Computed values

Compound, Symmetry, Case, Method, Remark, Result
β-Si3N4(0001) with 6.0 OH and 6.0 NH per nm², -, "ordered monolayer of the silanetriol C11H24O3Si (O-H* + R-Si(OH)3 → O-Si(OH)2R* + H2O, R = undec-10-enyl), 4 molecules per nm², 2 per cell", BEEF-vdW on rev-vdW-DF2 geometries, "not checked against measurements; the silanes aren't cross-linked; the uncoated surface has a lower, rebuilt form", "ΔE_rxn per molecule (vs uncoated surface + gas, negative if favourable) -0.73 eV"
amorphous Ga-Zn oxide (Ga:Zn = 2:1), -, "O atom (bonded to 1 Ga and 3 Zn; 3.17 Å from the defect) at an O vacancy (charge +2; the missing O was bonded to 2 Ga and 1 Zn; nearest metals Zn at 1.8 Å, Ga at 2.1 Å, Ga at 2.6 Å, Zn at 3.0 Å and Ga at 3.3 Å)", HSE06 on r²SCAN geometries, "such values missed their lab check; a learned potential made the glass; the sign means little, as η is near 1", ¹⁷O quadrupole coupling constant (C_Q) 3.62 MHz
interstitial C at the Σ17 (1 -5 5)/(-7 -1 1) asymmetric grain boundary (61.9°) in fluorite CoSi2, -, "site ranked 3 of 107 from the most stable by a learned potential, 0.99 solute atoms per nm²", RPBE, not checked against measurements; may depend on the cell's size, segregation energy E_seg referenced to the lowest-energy site in bulk CoSi2 (negative = favorable) -0.56 eV
"aqueous conversion of [Cu(C6H5O3)(H2O)2] (tetrahedral, singlet, ligand bound by 1 carbonyl O and 1 phenolic O) to [Cu(C6H5O3)(H2O)] (T-shaped, singlet, ligand bound by 1 carbonyl O and 1 phenolic O)", -, "balanced by liquid water; ligand, in any protonation state: maltolate", ωB97M-V/SMD//B3LYP-D4 with 12 explicit outer waters and a learned potential's vibrations, not checked against measurements; unsure by about 10 kJ/mol, ΔG°(25 °C) 8.0 kJ/mol
α-Al2O3, R-3c, "Re on Al's site, net spin 1 μB at charge -1 and 0 μB at charge -2", HSE, such values missed their lab check, "reorganisation energy λ for q = -1, starting at the q = -2 equilibrium geometry 1.20 eV; mean number of phonons emitted (Huang–Rhys factor) on relaxing in charge state -1 from the charge -2 geometry 19; effective harmonic phonon energy of the q = -1 potential energy curve in the -1/-2 configuration coordinate diagram 52 meV; reorganisation energy λ for q = -2, starting at the q = -1 equilibrium geometry 1.18 eV; mean number of phonons emitted (Huang–Rhys factor) on relaxing in charge state -2 from the charge -1 geometry 19; effective harmonic phonon energy of the q = -2 potential energy curve in the -1/-2 configuration coordinate diagram 51 meV"
rhombohedral BaTiO3, "R3m, #160", beryllium dopant on a barium site (Be_Ba), DD-RSH-CAM, the carriers may be the host's own; a charge may not be stable, most positive stable charge 2 e
amorphous InGaZnO4 with 6.9 OH per nm², -, "C atom (in C8H25N4Zr; bonded to 3 H and N; one of 8 alike) of reacted Zr(NMe2)4 (turned into C8H25N4Zr (with H from the slab, on Ga and O)), coverage 0.86 per nm²", r²SCAN ΔSCF on r²SCAN+rVV10 geometries, "not checked against measurements; one small patch, and a learned potential made the glass; the surface is metastable, as it has a lower form; other products may be lower", "C 1s core-level binding-energy shift relative to C bonded to 3 H and N in gaseous Zr(NMe2)4, averaged over 8 such atoms -0.52 eV; initial-state part of the C 1s shift (relative to C bonded to 3 H and N in gaseous Zr(NMe2)4, a mean over 8 such atoms) 0.47 eV; final-state effect on the C 1s BE shift relative to C bonded to 3 H and N in gaseous Zr(NMe2)4, an average over 8 such atoms -0.99 eV"
O/Ni(100) (ferromagnetic), -, "1.8 O atoms/nm², most stable site", rev-vdW-DF2, -, maximum relaxation distance of any host atom 0.07 Å; host-lattice strain energy 0.09 eV
diffusion of the interstitial H along the coincidence interface of Si-terminated NiSi2(111) with Si-terminated 3C-SiC(111), -, "matched at 9:13 surface cells, rotated by 13.9°, SiC strained by 2.9% and 2.9%", RPBE, the same calculation in r2SCAN missed its lab check; an idealized interface; some host atoms leave their sites in the lowest form, point-defect segregation energy from bulk NiSi2 (negative if exothermic) -1.19 eV
HfO2/SiO2 (IL)/Si(110), -, Hf atom (bonded to 7 O at 2.04 to 2.67 Å; 3.4 Å from the defect's centre; 2.3 Å into the amorphous HfO2 from the SiO2/HfO2 interface nearest the channel's upper face) at an O vacancy (charge +2; 3.5 Å into the amorphous HfO2 from the SiO2/HfO2 interface nearest the channel's upper face) in a stack, HSE, one small model of the interface; includes a wider rearrangement of the stack; atoms move off their sites; the defect has rebonded away from its first site, q_IAO(Hf) in the ground state 1.68 e
monoclinic HfO2, "P21/c, #14", "tin-hydrogen pair (Sn_Hf–H_i), net spin 1 μB at charge 0 and 0 μB at charge -1, in a metastable form at charge -1", r²SCAN, one charge is never the lowest (negative U); the host also self-traps holes; such values missed their lab check, emission linewidth at 0 K for hole capture by the -1 charge state 0.57 eV
shorted capacitor of wurtzite Al0.67Sc0.33N (0001) on Pt(111) and under Ti(0001), -, "8 cation planes thick, ordered alloy with zigzag chains of the rarer cation, fcc Pt and hcp Ti strained to fit the film, single domain", spin-polarized r²SCAN+rVV10 on geometries relaxed without spin, not checked against measurements; an electrode reconstructed; an interface reacted, E_up − E_down per unit area 2.60 J m-2
NbC, Fm-3m, "in tension along [110], other stresses relaxed", GGA-PBEsol, not checked against measurements; in r2SCAN an instability sets in before the peak, engineering tensile strain at peak stress 40 %
substitutional In on an Hf site near the amorphous HfO2/amorphous In3GaZn2O8 interface, -, "5.6 Å into the amorphous HfO2 from interface 2, at a site bonded to 6 O", HSE, one site in one model; a metastable level; this method missed its lab check, "charge transition level above the a-In3GaZn2O8 VBM for 0 → -1, at the fixed geometry of the initial charge state 2.53 eV; Franck-Condon shift in the final state of the 0 → -1 charge transition 1.41 eV; mass-weighted displacement ΔQ between charge states 0 and -1 5.7 amu^½ Å"
product complex of the gas-phase ligand exchange Cu(dmap)2 + BCl3 → Cu(dmap)Cl + BCl2OCH(CH2N(CH3)2)(CH3), -, doublet; dmap: 1-dimethylamino-2-propoxide, ωB97X-D3(BJ), -, separation of the boron and oxygen atoms between which the reaction forms a bond 1.43 Å; Mayer bond order (MBO) of the B–O bond created during the reaction 1.73
MgCp2 adsorbed on bare GaN(10-10), -, "coverage 1.01 per nm², intact", r²SCAN+rVV10, "partly dissociated, with a bond stretched by over 18%", net atoms-in-molecules (Bader) charge on the adsorbate 0.46 e; change in vacuum level on adsorption -0.85 eV
HfZrO4, "Pc, #7", "carbon-strontium pair (C_O–Sr_Hf), polar orthorhombic phase, Hf and Zr in alternate (001) planes, charge -1, spin 1/2, on the O site with 2 Hf and 1 Zr at a mean 2.11 Å, about C1 symmetry, nucleus: C with 1 O at 1.45 Å, 1 Zr at 2.17 Å, 2 Hf at 2.17 to 2.86 Å and 1 Sr at 2.61 Å, part of the defect and with the most spin", r²SCAN on HSE06 geometries, in a test radical the isotropic part was over 25% off the all-electron value, "carbon-13 contact hyperfine coupling 130 MHz; dipolar part of the ¹³C hyperfine interaction, (A∥ − A_iso)/2 66.3 MHz"
GeTe, R3m, "polar rhombohedral structure, in compression along [0001], other stresses relaxed", r²SCAN, past the first instability in r2SCAN, compressive load per unit instantaneous area at 20% axial shortening 6.64 GPa; compressive load per unit instantaneous area at 22% axial shortening 6.86 GPa; compressive load per unit instantaneous area at 24% axial shortening 7.30 GPa; compressive load per unit instantaneous area at 26% axial shortening 7.82 GPa; compressive load per unit instantaneous area at 28% axial shortening 8.35 GPa; compressive load per unit instantaneous area at 30% axial shortening 8.94 GPa
(101)-oriented alpha-cristobalite SiO2 with 4.9 Q3 Si-OH surface sites per nm², -, "band of the Si-O stretch of OH bonded to Ga and Si (one mode per cell) at the reacting site after the step O-H* + GaMe3 → O-GaMe2* + CH4, 1.6 nm² cell", GGA-PBEsol, the product may have lower forms, average length of the bonds undergoing the stretching vibration 1.670 Å
the reaction CH3CH2OH* → CH2CH2OH* + H* on Ru(0001) precovered with 4.9 C2H5 per nm², -, 1.02 nm² cell, harmonic transition-state theory on RPBE//rev-vdW-DF2, the layer has a lower arrangement that the search missed; the search may have missed a lower arrangement of the layer, "log10 k_b (s⁻¹ per site, unit coverages) at 300 °C 6.6; log10 of the reactive sticking coefficient at 300 °C, neglecting site blocking by the layer -21.2"
Si0.75Ge0.25(001)/SiO2 interface with Si0.75Ge0.25 pseudomorphically strained to Si, -, "Si dangling bond (backed by two Si and one Ge, a centre of the Pb family) with added NH2 near the interface, 0.9 Å into the Si0.75Ge0.25 from interface 1", HISS, one site in one model; shallow levels aren't counted; a lower structure may be missing, sole stable charge state within the Si0.75Ge0.25 band gap 0.00 e
amorphous Ni55W45 with one W atom replaced by Ge, -, mean over sites, RPBE on r²SCAN geometries, not checked against measurements; a learned potential made the glass; some hops end in hardly any well; only 1 site gave a value; sites were chosen for an easy hop of the host's atom, barrier to jump into a neighbouring W vacancy 0.08 eV
surface-fluorinated bixbyite Y2O3(111) (3.1 F_br/nm²), -, "surface Y atom (bonded to 5 O, and to 2 O of the adsorbate; 1.4 Å below the adsorbate-free surface's top heavy atom) beside reacted acetylacetone (enol) (split into C5H7O2 (on Y) and H (on O)), coverage 0.52 per nm²", r²SCAN ΔSCF on r²SCAN+rVV10 geometries, "its lab check passed, but had no case like this; its calibration, in a metal, may not carry over; other products may be lower; less sure for a transition metal in a compound", "Y 3d5/2 core ionization energy (relative to the vacuum level of the surface with no adsorbate, calibrated using one experimental peak) 161.41 eV"
chlorine-passivated Si0.5Ge0.5(100)-2×1 surface (one Cl on each dimer atom), -, "C atom (in C2H5; bonded to 3 H and C) of reacted AlEt3 (split into C4H10AlCl (with Cl from the slab, with no bond to the surface) and C2H5 (on Si)), coverage 0.82 per nm²", r²SCAN ΔSCF on r²SCAN+rVV10 geometries, not checked against measurements; one random arrangement of the alloy; other products may be lower, "carbon 1s core-electron binding energy shift (ΔCEBE) relative to the C site bonded to 3 H and one C in gaseous Al(C2H5)3 -0.63 eV; initial-state component of the C 1s core-level binding energy shift, referenced to C bonded to 3 H and C in isolated gas-phase AlEt3 1.08 eV; final-state part of the C 1s XPS binding-energy shift relative to C bonded to 3 H and C in isolated AlEt3 -1.71 eV"
hexagonal Al3Ir, "P63/mmc, #194", "free-standing (0001) slab, 1.93 nm thick,, 15 atomic layers, both faces Al-terminated and cut 1.32 Å above the next Al/Ir layer", PBEsol on rescaled r²SCAN geometries, -, "largest atomic moment, m_max 0.11 Bohr magnetons; min. on-site moment μ_min (negative if antiparallel to μ_max) 0.00 Bohr magnetons; sum of local magnetic moments per 20-atom cell 0.44 Bohr magnetons"
"α-In2Se3-type Al2S2Se QL, atomic order S-Al-S-Al-Se (bottom first)", -, "the polar form is the one with its fourfold metal below, in a form with sixfold metals and the middle anion centred (AbCaB), on its own relaxed lattice", DFT-LDA, not checked against measurements, energy relative to the polar form 129.67 meV per 5-atom cell
acid hydrolysis of the Si–C bond in the low-k organosilicate cluster model Si(OH)3-CH3 by aqueous H3O⁺, -, "no further explicit waters, etchant at 1 mol/L, direct path with no adduct", r²SCAN-D4/SMD//B3LYP-D4, "this method missed its lab check; a structure keeps a stray imaginary mode; with so few waters the separated reactants lie too high, so the etchant seems too reactive", Gibbs free energy of the reactant complex relative to the separated reactants at 25 °C -11.9 kJ/mol
GaAs, -, "magnesium-vacancy pair (Mg_Ga–V_As), charge 0, atom: Ga with 3 As at 2.53 to 2.54 Å and 1 Mg at 3.15 Å, 2.0 Å from the defect", PBEsol ΔSCF on r²SCAN geometries, "such values missed their lab check, which had only other elements; one k-point can split like atoms by about 0.3 eV", ΔBE(Ga 2p) vs. defect-free bulk -0.26 eV
association complex formed by ScBr3 and SiCl4 in the gas phase before they exchange ligands to yield ScBr2Cl and SiBrCl3, -, singlet, r²SCAN-D4//ωB97X-D3(BJ), not checked against measurements, relative enthalpy ΔH at 298 K (isolated reactants taken as zero) -50.6 kJ/mol
"dissociation of adsorbed SiCl4 into adsorbed SiCl3 and Cl on N-covered, Si-terminated tetragonal WSi2(112) (7.2 N nm⁻²)", -, 1.24 nm² cell, r²SCAN+rVV10//rev-vdW-DF2, "the same calculation in rev-vdW-DF2 missed its lab check on clean surfaces' barriers; the barrier may be too high, as the path starts above the reactants' lowest state; the saddle has no imaginary mode on a rigid slab; the surface itself rearranges; the layer rearranges into a higher form than its reference, and a lower one may exist", energy of the activated complex relative to the reactant in the gas phase 1.00 eV
2H-MoTe2 (P63/mmc) substitutionally doped with niobium to 5.4×10²⁰ cm⁻³ (4.17% of the molybdenum sites), -, "bulk layered crystal, periodic array of neutral dopants, at the undoped r2SCAN+rVV10 lattice, no spin-orbit coupling", r²SCAN on r²SCAN+rVV10 geometries, not checked against measurements, calculated host bandgap before doping 0.878 eV
substitutional N on the O site in amorphous Ga-Zn-O (Ga:Zn = 1:1), -, "at an O site originally bonded to Ga at 1.85 Å, Ga at 1.89 Å, Zn at 2.12 Å, Zn at 2.25 Å, Fermi level at the conduction band minimum, against ½N2 and ½O2", HISS, "a learned potential made the glass; not checked against measurements, and a related check on crystals missed; a single hole may be bound too weakly; one site in one model", E_f (q = 0) 4.90 eV